First-principles data

When the recoil ejection of Cl from the surface of α-Al2O3 (0001) surface after substituting 2 Cl for O at 2.9 per square nanometre, starting from the bare surface (one trajectory with 7.816 eV imparted along the outward normal to Cl lying 0.24 Å below the uppermost atom and held to the surface by 2 Cl-Al bonds, 1.37 nm² surface cell at 0 K) is calculated with r2SCAN molecular dynamics (remark: the fragment may still share charge with the slab where its flight was stopped), the kinetic energy of the Cl along the normal (at 8.36 fs) is 6.81 eV, the kinetic energy of the Cl along the normal (at 17.72 fs) is 5.22 eV, the kinetic energy of the Cl along the normal (at 26.6 fs) is 4.07 eV, the kinetic energy of the Cl along the normal (at 38.8 fs) is 3.03 eV, the kinetic energy of the Cl along the normal (at 52.81 fs) is 2.37 eV and the kinetic energy of the Cl along the normal (at 65.7 fs) is 2.03 eV.
When rs-Al0.75Sc0.25N doped with 2.08 cation% Si and 2.08 anion% C (fully relaxed Al35Sc12SiCN47 supercell, one special quasi-random structure) is calculated with DFT (LDA) (remark: the same calculation in HSE06 missed its lab check), the calculated band gap (counting any defect levels) is 1.52 eV.
We ran HSE06 on r2SCAN geometries on an extra W atom in amorphous SiOₓ with x = 1.5 (charge +1, Fermi level at mid-gap, mean over cells' lowest sites) (remark: not checked against measurements; the glass is a bond-switching model) and found that its solution energy (against a free W atom) is -2.21 eV.
When Sn on Hf's site next to interstitial H in monoclinic HfO2 [P21/c] (net spin 1 μB at charge 0 and 0 μB at charge -1, in a metastable form at charge -1) is calculated with HSE06 + one-dimensional multiphonon theory (remark: one charge is never the lowest (negative U); such values missed their lab check badly, and real capture can be far faster), the direct multiphonon capture cross-section at 300 K (electron capture at charge 0) is 3e-15 cm², the direct multiphonon capture cross-section at 150 K (electron capture at charge 0) is 3.1e-15 cm², the direct multiphonon capture cross-section at 450 K (electron capture at charge 0) is 3.3e-15 cm², the direct multiphonon capture coefficient at 300 K (electron capture at charge 0) is 2.8e-08 cm³/s and the activation energy of the capture cross-section near 300 K (electron capture at charge 0) is 0.00 eV.
We ran LAK on r2SCAN geometries on a Zn atom (bonded to 4 O; 3.50 Å from the defect) at interstitial H (charge -1; as H on metal; nearest metals Zn at 1.6 Å, Zn at 2.0 Å, Zn at 3.2 Å, Ga at 3.2 Å and Zn at 3.5 Å) in Ga-Zn-O in the amorphous phase (Ga:Zn at. ratio 1:1) (remark: such values missed their lab check; a learned potential made the glass; usually not the lowest form at this charge) and found that its quadrupole coupling C_Q of ⁶⁷Zn is 29.5 MHz.
When the step along [-111] on the (211) surface of tungsten [Im-3m, #229] (non-reconstructed (523) vicinal slab, 1 ML step height, 11.2 Å terrace width) is calculated with DFT (PBEsol) (remark: the same calculation in r2SCAN+rVV10 missed its lab check; not converged with the slab's thickness or the k-mesh), the step formation energy per period is 177 meV and the step formation energy per length is 64.7 meV/Å.
We ran DFT (r2SCAN) on tetragonal (P42/nmc) ZrO2 with N on 3.12% of the anion sites and compensating vacancies on 1.56% of the O sites (clamped to the polar phase's (111) plane at -2% biaxial strain, in its own lowest orientation, Zr32O61N2 cell) (remark: the same calculation in r2SCAN+rVV10 missed its lab check) and found that its energy relative to the polar Pca21 film is -3.9 meV per formula unit.
We ran HSE06 ΔSCF on r2SCAN geometries on F on O's site next to a vacancy of O in wurtzite BeO [P63mc] (charge -1, atom: O with 3 Be at 1.57 to 1.58 Å, 2.6 Å from the defect) (remark: such values missed their lab check) and found that its core-level O 1s binding-energy shift (relative to the perfect crystal) is -1.73 eV.
When Mn on Ga's site in beta-Ga2O3 [C2/m] (charge -1, spin 5/2, on the Ga site with 6 O at a mean 2.00 Å, about Cs symmetry, nucleus: O with 2 Ga at 1.80 to 1.89 Å and 1 Mn at 2.09 Å, 2.09 Å from the atom with the most spin, mean of 2 alike) is calculated with r2SCAN on HSE06 geometries (remark: in a test radical the isotropic part was over 25% off the all-electron value), the isotropic ¹⁷O hyperfine coupling a is -10.5 MHz and the axial ¹⁷O hyperfine coupling b (A∥ = a + 2b) is -1.15 MHz.
We ran RPBE on Zn diffusion along the coincidence interface of Cu(111) with Al-terminated α-Al2O3(0001) (matched at 13:4 surface cells, rotated by 13.9°, Al2O3 strained by -4.2% and -4.2%) (remark: the same calculation in r2SCAN missed its lab check; an idealized interface; metastable, as the host can rebuild around the defect; the cell's two interfaces act on each other across the thin layer) and found that its migration barrier of the pair of substitutional Zn and a vacancy on Cu sites (along [-101]) is 1.39 eV, its migration barrier of the pair of substitutional Zn and a vacancy on Cu sites (along [1-21]) is 1.39 eV, its migration barrier of the Zn interstitial or interstitialcy (along [-101]) is 0.65 eV and its migration barrier of the Zn interstitial or interstitialcy (along [1-21]) is 0.65 eV.
We ran LAK on r2SCAN geometries on an O atom (bonded to 3 In and 1 Zn; 3.13 Å from the defect) at an O vacancy (charge 0; the missing O was bonded to 3 In; nearest metals In at 1.8 Å, In at 2.0 Å, In at 2.5 Å, Zn at 3.4 Å and Ga at 3.5 Å) in In-Ga-Zn oxide (amorphous, 2:3:1 metal atomic ratio) (remark: such values missed their lab check; a learned potential made the glass) and found that its quadrupole coupling C_Q of ¹⁷O is 1.26 MHz.
We ran ωB97X-D3(BJ) on the gas-phase reaction Al(CH3CH(CH3)O)(CH3)2 + Si(OH)2(OSiH3)2 → Al(OSi(OH)(OSiH3)2)(CH3)2 + CH3CH(CH3)OH (second reactant: a molecular model of a geminal silanol; surface modeled: silica) (remark: the new group bends back onto the metal, which a surface may not allow) and found that its Al-O Mayer bond order (new bond in the first product) is 0.83.
When the gas-phase reaction GeH4 + CH3CH2OH → GeH3OCH2CH3 + H2 is calculated with PBE0-D3(BJ)//ωB97X-D3(BJ) (remark: the same calculation in ωB97M-V missed its lab check on activation energies), the activation enthalpy at 298 K (from separated reactants, singlet path) is 165.2 kJ/mol.
When a Sn–vacancy defect pair (SnGa–VGa) in ZB gallium arsenide (charge 0, spin 1, about Cs symmetry, nucleus: Sn with 4 As at 2.58 to 2.61 Å, part of the defect, 5.93 Å from the atom with the most spin) is calculated with DD-PBE0 on HSE06 geometries (remark: probably depends on the cell's size; the isotropic part lacks core polarization), the isotropic ¹¹⁹Sn hyperfine coupling a is -17.5 MHz and the axial ¹¹⁹Sn hyperfine coupling b (A∥ = a + 2b) is -5.01 MHz.
When an O atom (bonded to 3 Ga; 3.73 Å from the defect) at interstitial H (charge -1; as a hydroxyl; nearest metals Ga at 2.5 Å, Ga at 2.6 Å, In at 2.6 Å, Ga at 2.8 Å and In at 2.8 Å) in In-Ga-O in the amorphous phase (In:Ga at. ratio 1:2) is calculated with DFT (r2SCAN) (remark: not checked against measurements; a learned potential made the glass; metals trap two of the electrons, and in HSE06 such forms are almost never as stable as charge +1; includes a lasting rearrangement of the glass; without the cell's charged background, about 0.2 eV higher per unit of positive charge; with the core hole its sign may differ), the initial-state O 1s binding-energy shift (relative to its element's mean in the defect-free film) is -0.03 eV and the initial-state O 1s binding-energy shift (relative to the same atom without the defect) is 0.07 eV.
When a missing B atom (VB) in boron nitride [F-43m, #216] (M_tot = 1 μ_B at q = -2, M_tot = 0 μ_B at q = -3) is calculated with DFT (r2SCAN) (remark: such values missed their lab check), the emission width at 0 K (electron capture at charge -2) is 0.62 eV and the emission width at 0 K (hole capture at charge -3) is 0.44 eV.
When SiCl4 adsorbed on Si-terminated tetragonal WSi2(112) precovered with 12.1 O per nm² (1.24 nm² cell) is calculated with rev-vdW-DF2 (remark: the surface itself rearranges; may include a further rebuilding of the surface), the longest Cl-Si bond length within the adsorbate is 2.05 Å.
When an individual Zn atom on the (100) surface of Al is calculated with RPBE (remark: the same calculation in r2SCAN+rVV10 missed its lab check on metal adatoms), the adsorption energy from the free atom (negative if bound) is -0.771 eV.
When Zn-site W near the a-HfO2/a-InGaZn4O7 interface (at a depth of 0.3 Å in amorphous HfO2 from interface 1) is calculated with HISS (remark: one site in one model; one charge is only metastable; includes a wider rearrangement of the stack; the same calculation in HSE06 missed its lab check), the transition level above valence band of amorphous InGaZn4O7 (+3/+2) is 4.07 eV.
When an O atom (neighbours Ga at 1.84 Å (which has 4 O), In at 2.05 Å (5 O), Zn at 2.06 Å (5 O)) in In-Ga-Zn oxide (amorphous, 1:4:1 metal atomic ratio) (1 eV broadening applied, energies calibrated with the experimental ZnO peak, for defect-free quenched realization 6 after reorganising to a lower-energy structure) is calculated with r2SCAN with a full core hole (remark: not checked against measurements; a learned potential made the glass), the peak cross-section of the O K-edge absorption (1st of 3 peaks) is 1.01 Mb, the peak cross-section of the O K-edge absorption (2nd of 3 peaks) is 0.61 Mb and the peak cross-section of the O K-edge absorption (3rd of 3 peaks) is 0.52 Mb.
When a single Mn atom adsorbed on Cu(110) at a biaxial strain of −1.5% is calculated with r2SCAN+rVV10 (remark: not checked against measurements), the hopping diffusion barrier in the easiest direction is 0.149 eV, the hopping diffusion barrier in the second easiest direction is 1.029 eV and the barrier for exchange with a surface atom is 0.220 eV.
When Sc on Zr's site next to Si on Zr's site in monoclinic ZrO2 [P21/c] (in its lowest form at each charge) is calculated with DD-r2SCAN (remark: not checked against measurements), the relaxation volume (charge -1, Fermi level at the valence band top) is 3.4 Å³, the relaxation volume (charge -1, Fermi level at the conduction band bottom) is 3.1 Å³, the slope of the formation energy with tensile biaxial strain in the (001) plane (charge -1, Fermi level at the valence band top) is 137 meV/% and the slope of the formation energy with tensile strain under uniaxial stress along [100] (charge -1, Fermi level at the valence band top) is -23 meV/%.
We ran DFT (r2SCAN) on an In dangling bond (backed by two As and one O) with added OH near the interface of Al2O3 on In-terminated InAs(001) (0.5 Å into InAs from its cation-terminated (001) underside, which forms interface 2 with Al2O3) (remark: one site in one model; a nearby site is lower; a lower state of another sort isn't counted; the site was built around H, so may be tight; a lower structure may be missing; the passivant also bonds to other atoms; not checked against measurements) and found that its binding energy (positive if bound) relative to a free OH radical (Fermi level at the VBM of InAs) is 3.25 eV, its binding energy (positive if bound) relative to a free OH radical (Fermi level at mid-gap of InAs) is 3.25 eV and its binding energy (positive if bound) relative to a free OH radical (Fermi level at the CBM of InAs) is 3.25 eV.
When the etch step (*N)2SiF2 + HF(g) → (*N)SiF3 + *NH (HF breaking the Si-N back bond; once the site has reacted with 1 HF) on a-Si3N4 surface at coverages of 4.3 nm⁻² for NH2 and 4.3 nm⁻² for NH (1.16 nm² slab cell, reaction at the Si with starting bonds of 1.59 and 1.60 Å to F and 1.72 and 1.73 Å to N, of which the 1.72 Å one is cleaved) is calculated with r2SCAN+rVV10 (remark: its edge-sharing tetrahedra may be unusually reactive; one patch of a glass that a learned potential made; one site of one small amorphous model; the surface is metastable, as it has a lower form), the length of the new Si-F bond in the product is 1.64 Å and the length of the new N-H bond in the product is 1.01 Å.
We ran RPBE//rev-vdW-DF2 on Si-terminated HfSi(210) (lattice constants b < c < a) with adsorbed Hf(CH2)(CH3) (remark: the same calculation in rev-vdW-DF2 missed its lab check) and found that its formation energy (against Hf(s), CH4(g) and H2(g)) is 1.99 eV.
We ran HSE06 on r2SCAN+rVV10 geometries on tetragonal P42/nmc HfO2 with Sc substituting 6.25% of the cation sites and charge-compensating vacancies on 1.56% of the O sites (epitaxially strained to the (001) plane of the polar phase at -2% biaxial strain, in its own lowest-energy orientation, single Hf30Sc2O63 SQS) (remark: the same calculation in r2SCAN+rVV10 missed its lab check) and found that its energy relative to the polar Pca21 film is 45.5 meV per formula unit.
We ran DFT (r2SCAN) on a Ca–vacancy defect pair (CaGa–VGa) in wurtzite gallium nitride (M_tot = 2 μ_B at q = +2, M_tot = 1 μ_B at q = +1) (remark: the same atoms are lower as another defect; one charge would lose its carrier to a band; such energies were too low in their lab check) and found that its vertical emission energy if radiative (electron capture at charge +2) is 2.05 eV and its vertical photoionization energy (hole release from charge +2) is 0.31 eV.
We ran HISS on interstitial O near the interface of Al2O3 on Ga-terminated GaAs(001) (0.5 Å into the GaAs from interface 2, the lower cation-terminated (001) face of GaAs against Al2O3, bonded to 1 As + 1 Ga at charge 0, bonded to 1 Al + 2 Ga at charge -2) (remark: one site in one model; shallow levels aren't counted; its depth differs with its charge) and found that its stable charge with the Fermi level at the VBM of GaAs is 0.00 e and its stable charge with the Fermi level at the CBM of GaAs is -2 e.
We ran hybrid DFT (HSE06) on a Se–Se defect pair (SeSi–SeSi) in diamond cubic silicon [Fd-3m, #227] (charge +1, spin 1/2, about D3d symmetry, nucleus: Si with 3 Si at 2.32 to 2.35 Å and 1 Se at 2.40 Å, with the most spin, mean of 6 alike) (remark: probably depends on the cell's size; sensitive to the k-mesh; the isotropic part lacks core polarization) and found that its isotropic ²⁹Si hyperfine coupling a is -14.2 MHz and its axial ²⁹Si hyperfine coupling b (A∥ = a + 2b) is -5.44 MHz.
We ran PBEsol on HSE06 geometries on B on C's site next to Ge on Si's site in 4H-SiC [P63mc] (4H polytype, charge 0, spin 1/2, on the hexagonal site of Si and the quasi-cubic site of C, about C1 symmetry, nucleus: C with 3 Si at 1.88 to 1.89 Å and 1 Ge at 1.99 Å, 3.16 Å from the atom with the most spin) and found that its isotropic ¹³C hyperfine coupling a is 8.70 MHz, its axial ¹³C hyperfine coupling b (A∥ = a + 2b) is 10.1 MHz and its net spin on the atom (in its Voronoi cell) is 0.096 electrons.
When the gas-phase ligand exchange Ru(acac)2(CO)2 + AlH3 → RuH(acac)(CO)2 + AlH2(acac) (acac: acetylacetonate) is calculated with transition-state theory with Eckart tunneling on ωB97M-V//ωB97X-D3(BJ) (ωB97X-V for some structures) (remark: not checked against measurements; one step's saddle wasn't found in DFT; overstated, as the saddle lies below the reactants), the log10 of the rate constant in cm³ molecule⁻¹ s⁻¹ (100 °C, high-pressure limit) is -9.4, the log10 of the rate constant in cm³ molecule⁻¹ s⁻¹ (200 °C, high-pressure limit) is -9.5, the log10 of the rate constant in cm³ molecule⁻¹ s⁻¹ (300 °C, high-pressure limit) is -9.9 and the log10 of the rate constant in cm³ molecule⁻¹ s⁻¹ (400 °C, high-pressure limit) is -10.3.
When Si at the Mo(110)/TaN(0001) coincidence interface with N-terminated WC-type TaN (1 solute per 1.05 nm², 15:14 surface unit cell match, twist angle 0.4°, TaN strain 1.4% and -0.7%) is calculated with DFT (r2SCAN) (remark: this method missed its lab check; an idealized interface, with no sites tried inside the TaN; the fracture surfaces are metastable), the Rice-Wang change in the work of separation per solute atom (negative if embrittling) (solute on the Mo fracture surface) is -1.31 eV and the change in the work of separation per area (solute on the Mo fracture surface) is -0.20 J/m².